Computed values

## alpha-aluminum(III) oxide [R-3c], La–C defect pair (LaAl–CAl), charge -1, C1 symmetry, atom: the defect's C, with 2 O as neighbours
r2SCAN meta-GGA results
O-C-O angle: 109 deg